With MACE-MPA-0 (machine-learned potential), we obtain for Sr3CaSiGeO8 (space group C2) a formation energy of -2.91 eV/atom.
Calculations on CuAgHgSnSe2Te2 (space group C2) ((010) biaxial strain, ε_∥ = +1.6%, ε_⊥ = 0) with PET-OMat-S (machine-learned potential) (remark: without LO-TO splitting) yield a highest-frequency Γ mode without LO–TO splitting of 182 cm-1.